Relaxed structures from a DFT study of Sn on Hf's site next to interstitial Li in HfO2 (P21/c)

They can include metastable forms and reference structures, such as a clean host or a free molecule. Learned potentials proposed many of the starting structures, and made any amorphous part.

A periodic cell (Hf47LiO96Sn, charge -1), relaxed in HSE06:
145
Lattice="-4.2489 10.3633 -5.2169 4.2489 10.3633 5.2169 11.0918 -5.1816 -5.2374" pbc="T T T"
Hf 7.749 5.401 -8.927
O 6.172 6.517 -7.962
O 6.631 9.036 -7.754
O 6.651 3.872 -7.73
O 8.537 0.966 -7.081
O 3.331 6.044 -7.02
O 8.494 6.053 -7.03
O 8.502 11.256 -7.049
Hf 5.061 4.967 -6.755
Hf 5.077 10.153 -6.754
Hf 7.263 7.553 -6.362
Hf 7.304 2.394 -6.312
Hf 2.183 7.563 -6.298
O 8.975 8.672 -6.151
O 9.027 -1.692 -5.99
O 3.905 3.455 -6.03
O 9.015 3.478 -6.015
O -1.194 8.633 -6.042
O 3.894 8.647 -6.031
O 5.611 6.428 -5.385
O 10.871 -3.917 -5.341
O 10.849 1.226 -5.342
O 5.739 1.255 -5.342
O 0.614 6.436 -5.322
O 0.632 11.62 -5.35
O 5.729 11.637 -5.349
O 10.811 11.68 -5.345
O 6.212 3.919 -5.118
O 1.099 9.111 -5.102
O 6.201 9.132 -5.139
O 7.772 6.938 -4.455
O 8.04 1.708 -4.431
O 2.913 6.928 -4.4
O -2.174 12.093 -4.411
O 2.929 12.09 -4.421
O 8.02 12.136 -4.415
Sn 9.56 7.934 -4.167
Hf 4.668 7.978 -4.157
Hf 4.649 13.171 -4.153
Hf 9.745 13.21 -4.155
Hf 9.775 -2.362 -4.149
Hf 4.641 2.797 -4.144
Hf 9.763 2.788 -4.134
Hf -0.448 7.99 -4.138
Hf -0.453 13.171 -4.148
Hf 6.861 0.208 -3.701
Hf 12.002 0.212 -3.711
Hf 11.992 5.346 -3.702
Hf 1.765 5.41 -3.693
Hf 6.838 5.361 -3.694
Hf 1.771 10.578 -3.705
Hf 6.865 10.601 -3.695
Hf 11.946 10.693 -3.725
Hf 6.84 15.761 -3.682
Li 12.151 8.219 -3.649
O 8.568 -0.885 -3.412
O 3.485 4.325 -3.428
O 8.607 4.341 -3.433
O -1.63 9.49 -3.433
O 3.489 9.49 -3.428
O 8.584 9.644 -3.4
O 3.485 14.694 -3.437
O 8.572 14.696 -3.423
O 0.205 11.695 -2.768
O 5.297 1.33 -2.737
O 10.412 1.302 -2.736
O 0.191 6.517 -2.724
O 5.293 6.505 -2.722
O 5.295 11.709 -2.727
O 10.409 11.753 -2.728
O 5.283 16.89 -2.695
O 0.682 14.193 -2.551
O 5.774 -1.333 -2.482
O 5.772 3.829 -2.508
O 10.907 3.781 -2.522
O 0.656 3.858 -2.507
O 10.583 6.333 -2.503
O 0.684 9.022 -2.497
O 5.794 9.022 -2.515
O 5.782 14.215 -2.507
O 11.074 9.154 -2.341
O 12.877 6.172 -1.858
O 2.497 0.86 -1.797
O 7.602 0.863 -1.814
O 2.494 6.034 -1.797
O 7.616 6.039 -1.809
O 2.536 11.235 -1.836
O 7.594 11.245 -1.774
O 2.494 16.407 -1.811
Hf 4.216 -0.209 -1.525
Hf -0.914 4.965 -1.526
Hf 4.218 4.968 -1.53
Hf 9.354 4.973 -1.521
Hf -0.877 10.121 -1.529
Hf 4.226 10.138 -1.543
Hf 9.349 10.143 -1.538
Hf -0.865 15.316 -1.517
Hf 4.211 15.332 -1.529
Hf 1.329 2.381 -1.086
Hf 6.441 2.374 -1.098
Hf 11.561 2.364 -1.103
Hf 1.32 7.547 -1.076
Hf 6.452 7.555 -1.102
Hf 1.34 12.73 -1.134
Hf 6.433 12.742 -1.096
Hf 1.324 17.929 -1.101
Hf 11.537 7.539 -1.02
O 3.055 3.447 -0.829
O 8.16 3.432 -0.824
O 13.254 3.51 -0.819
O 3.044 8.639 -0.812
O 8.172 8.629 -0.822
O 3.113 13.775 -0.837
O -0.021 11.433 -0.215
O 4.871 6.438 -0.122
O 4.875 11.614 -0.115
O 9.944 6.442 -0.037
O 0.472 14.427 0.008
O 0.266 3.918 0.111
O 5.362 3.931 0.085
O 10.463 3.94 0.098
O 0.246 9.008 0.141
O 5.359 9.106 0.096
O 5.375 14.305 0.114
O 0.251 19.484 0.111
O 10.441 9.09 0.16
O 2.082 6.896 0.797
O 7.157 6.923 0.804
O 12.307 6.881 0.811
O 2.082 12.116 0.821
O 7.164 12.106 0.815
O 2.081 17.285 0.777
Hf 3.797 7.981 1.072
Hf 8.886 7.985 1.102
Hf 3.839 13.17 1.07
Hf 6.005 5.394 1.51
Hf 6.012 10.575 1.515
O 2.643 4.337 1.775
O 2.628 9.486 1.804
O 7.729 9.515 1.793
O 2.549 14.618 1.812
O 4.449 6.519 2.493
O 4.475 11.708 2.485
O 4.936 9.031 2.706
Hf 3.37 10.171 3.691

A periodic cell (Hf47LiO96Sn, net moment 1 μB), relaxed in HSE06:
145
Lattice="-4.2489 10.3633 -5.2169 4.2489 10.3633 5.2169 11.0918 -5.1816 -5.2374" pbc="T T T"
Hf 7.741 5.394 -8.934
O 6.18 6.514 -7.946
O 6.657 3.856 -7.734
O 6.659 9.028 -7.736
O 8.483 0.872 -7.061
O 3.336 6.006 -6.973
O 8.49 6.055 -7.047
O 8.485 11.232 -7.043
Hf 5.085 10.146 -6.759
Hf 5.087 4.966 -6.745
Hf 7.303 2.375 -6.326
Hf 2.19 7.561 -6.297
Hf 7.308 7.551 -6.317
O 9.1 -1.741 -6.046
O 3.925 3.439 -6.04
O 9.019 3.466 -6.04
O -1.198 8.644 -6.029
O 3.917 8.634 -6.04
O 9.026 8.64 -6.044
O 5.74 1.263 -5.356
O 10.888 6.44 -5.386
O 10.849 11.63 -5.357
O 10.854 -3.923 -5.348
O 10.853 1.257 -5.349
O 0.619 6.441 -5.313
O 5.727 6.439 -5.343
O 0.629 11.625 -5.337
O 5.735 11.612 -5.345
O 6.218 3.928 -5.121
O 1.106 9.115 -5.101
O 6.222 9.106 -5.127
O 8.05 1.708 -4.444
O 2.926 6.934 -4.398
O 8.033 6.891 -4.443
O -2.18 12.089 -4.419
O 2.928 12.096 -4.411
O 8.057 12.069 -4.435
Hf 9.756 2.801 -4.15
Hf 9.763 7.97 -4.158
Hf 9.758 13.185 -4.154
Hf 9.81 -2.366 -4.13
Hf 4.655 2.802 -4.147
Hf -0.455 7.992 -4.135
Hf 4.66 7.989 -4.144
Hf -0.459 13.168 -4.144
Hf 4.65 13.168 -4.149
Hf 6.87 0.229 -3.694
Hf 11.998 0.226 -3.713
Hf 1.774 5.413 -3.697
Hf 6.871 5.391 -3.703
Hf 11.953 5.377 -3.719
Hf 1.762 10.582 -3.696
Hf 6.876 10.57 -3.713
Hf 11.957 10.623 -3.744
Hf 6.839 15.714 -3.647
O 8.594 -0.869 -3.438
O 3.487 4.323 -3.434
O 8.554 4.265 -3.413
O -1.629 9.501 -3.419
O 3.489 9.51 -3.427
O 8.558 9.454 -3.416
O 3.487 14.693 -3.426
O 8.579 14.659 -3.406
O 10.319 6.41 -2.858
Li 12.681 8.04 -2.868
O 5.304 1.338 -2.73
O 10.418 1.327 -2.739
O 0.192 6.522 -2.719
O 5.303 6.515 -2.733
O 0.201 11.703 -2.736
O 5.318 11.695 -2.733
O 10.415 11.718 -2.748
O 5.292 16.889 -2.677
O 10.909 9.076 -2.634
O 5.777 -1.332 -2.481
O 5.782 3.843 -2.507
O 10.904 3.829 -2.522
O 0.68 3.858 -2.523
O 0.679 9.033 -2.499
O 5.787 9.023 -2.509
O 0.682 14.209 -2.514
O 5.779 14.2 -2.505
O 12.734 6.063 -1.872
O 2.497 0.874 -1.805
O 7.615 0.87 -1.807
O 2.497 6.045 -1.804
O 7.604 6.041 -1.808
O 2.502 11.228 -1.787
O 7.63 11.217 -1.82
O 2.49 16.408 -1.799
Hf 9.346 10.121 -1.556
Hf 4.222 -0.207 -1.52
Hf -0.881 4.986 -1.523
Hf 4.224 4.968 -1.534
Hf 9.339 4.971 -1.548
Hf -0.891 10.149 -1.53
Hf 4.223 10.145 -1.539
Hf -0.89 15.328 -1.532
Hf 4.216 15.348 -1.53
Hf 1.327 2.382 -1.089
Hf 6.444 2.384 -1.093
Hf 11.55 2.371 -1.1
Hf 1.329 7.562 -1.088
Hf 6.442 7.557 -1.097
Hf 6.468 12.725 -1.11
Hf 1.333 12.756 -1.1
Hf 1.326 17.936 -1.094
O 3.052 3.457 -0.819
O 8.163 3.455 -0.813
O 13.267 3.47 -0.824
Sn 11.511 7.529 -0.833
O 3.053 8.635 -0.821
O 8.164 8.627 -0.806
O 3.074 13.814 -0.818
O 4.868 6.437 -0.125
O 4.878 11.629 -0.128
O 9.888 6.354 -0.002
O 0.278 3.937 0.114
O 5.357 3.929 0.1
O 10.488 3.896 0.099
O 0.231 9.097 0.104
O 5.354 9.119 0.1
O 0.261 14.297 0.074
O 5.391 14.306 0.086
O 0.241 19.472 0.11
O 10.405 9.151 0.159
O 2.07 6.912 0.8
O 7.141 6.932 0.82
O 7.175 12.089 0.795
O 2.076 17.283 0.793
O 12.319 6.876 0.931
O 2.047 12.163 0.865
Hf 3.886 13.175 1.03
Hf 3.792 7.992 1.076
Hf 8.864 7.988 1.113
Hf 6.003 5.396 1.516
Hf 6.008 10.576 1.525
O 2.624 4.318 1.798
O 2.616 9.499 1.783
O 7.712 9.503 1.815
O 2.599 14.641 1.8
O 4.441 6.522 2.491
O 4.446 11.715 2.482
O 4.919 9.039 2.712
Hf 3.336 10.161 3.678

A periodic cell (Hf47LiO96Sn, charge +1), relaxed in HSE06:
145
Lattice="-4.2489 10.3633 -5.2169 4.2489 10.3633 5.2169 11.0918 -5.1816 -5.2374" pbc="T T T"
Hf 7.739 5.389 -8.935
O 6.172 6.508 -7.952
O 6.647 3.826 -7.735
O 6.66 9.023 -7.735
O 8.489 0.866 -7.061
O 3.349 6.017 -7
O 8.478 6.042 -7.046
O 8.482 11.241 -7.039
Hf 5.088 10.146 -6.755
Hf 5.088 4.957 -6.744
Hf 7.301 2.362 -6.316
Hf 7.304 7.546 -6.319
Hf 2.198 7.558 -6.309
O 9.026 -1.736 -6.056
O 3.927 3.435 -6.039
O 9.013 3.453 -6.042
O -1.208 8.648 -6.025
O 3.919 8.636 -6.035
O 9.027 8.627 -6.042
O 10.842 -3.915 -5.353
O 10.853 1.254 -5.353
O 10.876 6.434 -5.372
O 10.85 11.634 -5.355
O 5.737 1.232 -5.34
O 0.624 6.444 -5.335
O 5.729 6.43 -5.341
O 0.62 11.622 -5.33
O 5.743 11.614 -5.343
O 6.217 3.911 -5.116
O 1.107 9.112 -5.108
O 6.231 9.103 -5.12
O 8.049 1.699 -4.44
O 2.931 6.923 -4.413
O 8.03 6.887 -4.438
O -2.191 12.087 -4.417
O 2.93 12.082 -4.416
O 8.056 12.075 -4.433
Hf 9.754 2.793 -4.154
Hf 9.751 7.94 -4.15
Hf 9.762 13.173 -4.152
Hf 9.804 -2.373 -4.128
Hf 4.648 2.797 -4.137
Hf -0.45 7.99 -4.142
Hf 4.66 7.987 -4.142
Hf -0.468 13.167 -4.133
Hf 4.645 13.164 -4.148
Hf 6.878 0.219 -3.685
Hf 11.993 0.224 -3.712
Hf 1.777 5.412 -3.702
Hf 6.859 5.382 -3.701
Hf 11.932 5.377 -3.732
Hf 1.759 10.58 -3.695
Hf 6.888 10.566 -3.712
Hf 11.99 10.625 -3.738
Hf 6.863 15.717 -3.67
O 8.594 -0.878 -3.43
O 3.483 4.316 -3.425
O 8.56 4.272 -3.42
O -1.637 9.487 -3.42
O 3.483 9.496 -3.415
O 8.634 9.481 -3.417
O 3.476 14.681 -3.424
O 8.584 14.659 -3.408
Li 12.732 7.998 -2.908
O 10.333 6.421 -2.816
O 5.304 1.332 -2.725
O 10.418 1.325 -2.739
O 0.185 6.51 -2.727
O 5.298 6.514 -2.727
O 0.196 11.699 -2.727
O 5.329 11.687 -2.738
O 10.426 11.66 -2.745
O 5.302 16.873 -2.729
O 5.773 -1.337 -2.495
O 5.778 3.843 -2.5
O 10.902 3.832 -2.524
O 0.683 3.854 -2.525
O 10.97 8.887 -2.473
O 0.674 9.025 -2.504
O 5.798 9.022 -2.507
O 0.67 14.215 -2.485
O 5.784 14.199 -2.514
O 12.677 6.184 -1.863
O 2.495 0.873 -1.808
O 7.616 0.867 -1.813
O 7.603 6.043 -1.813
O 2.499 6.054 -1.809
O 2.506 11.238 -1.795
O 7.636 11.209 -1.817
O 2.496 16.422 -1.811
Hf 9.326 4.96 -1.558
Hf 4.219 -0.208 -1.517
Hf -0.878 4.978 -1.525
Hf 4.218 4.968 -1.525
Hf -0.899 10.139 -1.535
Hf 4.223 10.142 -1.54
Hf 9.337 10.122 -1.537
Hf -0.902 15.326 -1.514
Hf 4.217 15.345 -1.545
Hf 1.329 2.379 -1.093
Hf 6.437 2.378 -1.089
Hf 11.545 2.374 -1.101
Hf 6.434 7.55 -1.093
Hf 1.327 7.56 -1.09
Hf 1.335 12.749 -1.093
Hf 6.47 12.726 -1.117
Hf 1.317 17.938 -1.102
Sn 11.505 7.577 -0.874
O 8.155 3.449 -0.814
O 3.039 3.464 -0.806
O 13.241 3.507 -0.806
O 8.16 8.635 -0.796
O 3.037 8.654 -0.799
O 3.065 13.827 -0.814
O 4.863 6.443 -0.114
O 9.976 6.438 -0.116
O 4.88 11.628 -0.133
O 0.234 3.933 0.103
O 5.347 3.924 0.112
O 10.461 3.926 0.095
O 0.222 9.099 0.101
O 5.348 9.114 0.11
O 10.464 9.096 0.128
O 0.241 14.293 0.142
O 5.396 14.305 0.077
O 0.226 19.478 0.105
O 2.062 6.917 0.806
O 7.167 6.902 0.804
O 2.06 12.14 0.845
O 7.172 12.085 0.794
O 2.076 17.261 0.787
O 12.312 6.886 0.868
Hf 3.902 13.172 1.016
Hf 3.774 8.005 1.089
Hf 8.858 7.986 1.109
Hf 5.993 5.395 1.522
Hf 6.004 10.576 1.525
O 2.615 4.318 1.808
O 2.583 9.521 1.823
O 7.711 9.495 1.811
O 2.605 14.627 1.803
O 4.436 6.53 2.495
O 4.435 11.715 2.482
O 4.89 9.054 2.725
Hf 3.315 10.182 3.693

A periodic cell (Hf47LiO96Sn, net moment 1 μB), relaxed in HSE06:
145
Lattice="-4.2489 10.3633 -5.2169 4.2489 10.3633 5.2169 11.0918 -5.1816 -5.2374" pbc="T T T"
Hf 7.744 5.4 -8.935
O 6.166 6.518 -7.963
O 6.65 3.866 -7.732
O 6.644 9.034 -7.748
O 8.522 0.945 -7.076
O 3.346 6.043 -7.021
O 8.487 6.061 -7.05
O 8.496 11.246 -7.046
Hf 5.069 4.965 -6.754
Hf 5.081 10.152 -6.755
Hf 7.262 7.547 -6.361
Hf 7.302 2.393 -6.312
Hf 2.188 7.562 -6.304
O 9.004 8.652 -6.095
O 9.016 -1.703 -6.01
O 3.912 3.451 -6.035
O 9.011 3.482 -6.021
O -1.196 8.643 -6.036
O 3.908 8.644 -6.033
O 10.857 -3.916 -5.352
O 5.682 6.432 -5.366
O 10.945 6.353 -5.394
O 10.831 11.659 -5.35
O 10.847 1.242 -5.35
O 5.743 1.25 -5.341
O 0.62 6.439 -5.329
O 0.628 11.622 -5.341
O 5.736 11.625 -5.346
O 6.211 3.918 -5.116
O 1.106 9.112 -5.106
O 6.22 9.113 -5.131
O 7.909 6.889 -4.465
O 8.047 1.711 -4.435
O 2.926 6.919 -4.411
O -2.178 12.09 -4.421
O 2.933 12.088 -4.42
O 8.039 12.105 -4.428
Hf 9.77 -2.364 -4.154
Sn 9.608 7.94 -4.197
Hf 9.748 13.203 -4.156
Hf 4.643 2.797 -4.142
Hf 9.761 2.796 -4.145
Hf -0.446 7.995 -4.138
Hf 4.662 7.985 -4.149
Hf -0.46 13.172 -4.143
Hf 4.652 13.17 -4.148
Hf 6.867 0.213 -3.699
Hf 11.995 0.216 -3.715
Hf 1.767 5.409 -3.699
Hf 6.845 5.365 -3.695
Hf 11.975 5.352 -3.707
Hf 1.767 10.579 -3.703
Hf 6.876 10.584 -3.704
Hf 11.953 10.696 -3.723
Hf 6.849 15.754 -3.687
Li 12.25 8.219 -3.588
O 8.58 -0.875 -3.418
O 3.482 4.317 -3.426
O 8.594 4.317 -3.423
O -1.634 9.492 -3.425
O 3.487 9.493 -3.425
O 8.602 9.557 -3.404
O 3.482 14.686 -3.429
O 8.575 14.685 -3.421
O 5.302 1.333 -2.733
O 10.42 1.324 -2.737
O 0.189 6.515 -2.728
O 5.3 6.51 -2.73
O 0.201 11.698 -2.747
O 5.31 11.698 -2.733
O 10.409 11.738 -2.733
O 5.293 16.885 -2.709
O 10.487 6.449 -2.633
O 5.779 -1.332 -2.488
O 5.778 3.837 -2.504
O 10.906 3.825 -2.518
O 0.659 3.855 -2.515
O 0.677 9.027 -2.499
O 5.794 9.023 -2.514
O 0.677 14.204 -2.521
O 5.784 14.209 -2.509
O 11.04 9.107 -2.396
O 2.5 0.87 -1.808
O 7.611 0.87 -1.815
O 2.497 6.044 -1.807
O 7.615 6.047 -1.817
O 12.788 6.124 -1.848
O 2.518 11.23 -1.819
O 7.618 11.233 -1.805
O 2.496 16.412 -1.81
Hf 4.22 -0.207 -1.526
Hf -0.908 4.966 -1.528
Hf 4.217 4.969 -1.53
Hf 9.34 4.971 -1.532
Hf -0.89 10.137 -1.53
Hf 4.225 10.14 -1.54
Hf 9.353 10.135 -1.532
Hf -0.876 15.329 -1.521
Hf 4.214 15.332 -1.532
Hf 1.328 2.381 -1.09
Hf 6.441 2.376 -1.093
Hf 11.557 2.37 -1.103
Hf 1.322 7.551 -1.086
Hf 6.448 7.556 -1.099
Hf 1.333 12.733 -1.126
Hf 6.449 12.733 -1.107
Hf 1.329 17.936 -1.104
Hf 11.524 7.543 -1.021
O 3.046 3.459 -0.817
O 8.158 3.451 -0.816
O 13.256 3.497 -0.82
O 3.044 8.641 -0.813
O 8.17 8.632 -0.814
O 3.084 13.795 -0.826
O 4.871 6.439 -0.123
O 9.958 6.43 -0.071
O 4.877 11.619 -0.123
O 0.252 3.926 0.105
O 5.355 3.929 0.098
O 10.467 3.929 0.096
O 0.241 9.056 0.122
O 5.356 9.108 0.098
O 10.449 9.092 0.145
O 5.377 14.3 0.102
O 0.381 14.351 0.088
O 0.242 19.481 0.106
O 2.074 6.901 0.796
O 7.166 6.914 0.801
O 12.301 6.888 0.812
O 2.079 12.101 0.815
O 7.173 12.092 0.798
O 2.082 17.287 0.779
Hf 3.791 7.985 1.072
Hf 8.885 7.987 1.099
Hf 3.854 13.168 1.058
Hf 6.006 5.396 1.512
Hf 6.012 10.574 1.516
O 2.628 4.325 1.796
O 2.616 9.492 1.802
O 7.725 9.504 1.798
O 2.557 14.621 1.806
O 4.445 6.52 2.492
O 4.458 11.705 2.483
O 4.925 9.035 2.708
Hf 3.357 10.167 3.687
